1. gaseous TiF4(SMe2), name: (dimethyl sulfide)tetrafluorotitanium: G0W0@ωB97X-D3(BJ)//ωB97X-D3(BJ) (remark: not checked against measurements) binding energy of occupied level 1 (counted from the highest, with levels of like energy grouped) 10.3 eV, binding energy of occupied level 2 (counted from the highest, with levels of like energy grouped) 12.4 eV, binding energy of occupied level 3 (counted from the highest, with levels of like energy grouped) 13.8 eV, binding energy of occupied level 4 (counted from the highest, with levels of like energy grouped) 14.2 eV, binding energy of occupied level 5 (counted from the highest, with levels of like energy grouped) 14.6 eV, binding energy of occupied level 6 (counted from the highest, with levels of like energy grouped) 14.9 eV
2. gaseous SnMe3(CF3), name: trimethyl(trifluoromethyl)tin: G0W0@ωB97X-D3(BJ)//ωB97X-D3(BJ) binding energy of occupied level 1 (counted from the highest, with levels of like energy grouped) 10.7 eV
3. gaseous WF4Cl2, name: dichlorotetrafluorotungsten: G0W0@ωB97X-D3(BJ)//ωB97X-D3(BJ) (remark: not checked against measurements) binding energy of occupied level 1 (counted from the highest, with levels of like energy grouped) 12.7 eV, binding energy of occupied level 2 (counted from the highest, with levels of like energy grouped) 12.8 eV, binding energy of occupied level 3 (counted from the highest, with levels of like energy grouped) 13.2 eV, binding energy of occupied level 4 (counted from the highest, with levels of like energy grouped) 15.2 eV, binding energy of occupied level 5 (counted from the highest, with levels of like energy grouped) 15.9 eV, binding energy of occupied level 6 (counted from the highest, with levels of like energy grouped) 16.0 eV
4. gaseous SnH2(OMe)2, name: dihydridodimethoxotin: G0W0@ωB97X-D3(BJ)//ωB97X-D3(BJ) binding energy of occupied level 1 (counted from the highest, with levels of like energy grouped) 10.3 eV
5. gaseous MoF5(NCO), name: pentafluoro(isocyanato)molybdenum: G0W0@ωB97X-D3(BJ)//ωB97X-D3(BJ) (remark: not checked against measurements) binding energy of occupied level 1 (counted from the highest, with levels of like energy grouped) 12.6 eV, binding energy of occupied level 2 (counted from the highest, with levels of like energy grouped) 15.0 eV, binding energy of occupied level 3 (counted from the highest, with levels of like energy grouped) 15.5 eV, binding energy of occupied level 4 (counted from the highest, with levels of like energy grouped) 16.1 eV, binding energy of occupied level 5 (counted from the highest, with levels of like energy grouped) 16.5 eV, binding energy of occupied level 6 (counted from the highest, with levels of like energy grouped) 17.1 eV
6. gaseous TaF4Cl, name: chlorotetrafluorotantalum: G0W0@ωB97X-D3(BJ)//ωB97X-D3(BJ) (remark: not checked against measurements) binding energy of occupied level 1 (counted from the highest, with levels of like energy grouped) 13.1 eV, binding energy of occupied level 2 (counted from the highest, with levels of like energy grouped) 13.4 eV, binding energy of occupied level 3 (counted from the highest, with levels of like energy grouped) 14.6 eV, binding energy of occupied level 4 (counted from the highest, with levels of like energy grouped) 15.0 eV, binding energy of occupied level 5 (counted from the highest, with levels of like energy grouped) 15.5 eV, binding energy of occupied level 6 (counted from the highest, with levels of like energy grouped) 15.6 eV
7. gaseous MoPhCl5, name: pentachloro(phenyl)molybdenum: G0W0@ωB97X-D3(BJ)//ωB97X-D3(BJ) (remark: not checked against measurements) binding energy of occupied level 1 (counted from the highest, with levels of like energy grouped) 9.3 eV, binding energy of occupied level 2 (counted from the highest, with levels of like energy grouped) 9.7 eV, binding energy of occupied level 3 (counted from the highest, with levels of like energy grouped) 10.2 eV, binding energy of occupied level 4 (counted from the highest, with levels of like energy grouped) 10.5 eV, binding energy of occupied level 5 (counted from the highest, with levels of like energy grouped) 10.9 eV, binding energy of occupied level 6 (counted from the highest, with levels of like energy grouped) 11.1 eV
8. gaseous BH2Me, name: methylborane: G0W0@ωB97X-D3(BJ)//ωB97X-D3(BJ) binding energy of occupied level 1 (counted from the highest, with levels of like energy grouped) 12.2 eV, binding energy of occupied level 2 (counted from the highest, with levels of like energy grouped) 12.4 eV, binding energy of occupied level 3 (counted from the highest, with levels of like energy grouped) 14.4 eV, binding energy of occupied level 4 (counted from the highest, with levels of like energy grouped) 15.0 eV, binding energy of occupied level 5 (counted from the highest, with levels of like energy grouped) 17.1 eV